Simulation summary

DFT-HSE06 predicts that BaBiAs (P21/m) (on the lattice of BaSbAs) (remark: doubtful) has a density of states within about 0.2 eV of the Fermi level of 0.283 states/eV per atom.